{"compound": "SrCaIr2N2", "space_group": "P-4m2", "system": "193Ir Mössbauer spectrum", "method": "DFT (r2SCAN)", "ΔEQ(Ir) [mm/s]": -8.65, "principal component of the electric field gradient at the iridium site [×10²¹ V/m²]": -56.1, "quadrupole asymmetry parameter for iridium": 0.05}
{"compound": "SrIrAl", "space_group": "P4/nmm", "system": "193Ir Mössbauer spectrum", "method": "DFT (r2SCAN)", "ΔEQ(Ir) [mm/s]": -0.37, "principal component of the electric field gradient at the iridium site [×10²¹ V/m²]": -2.42, "quadrupole asymmetry parameter for iridium": 0.00}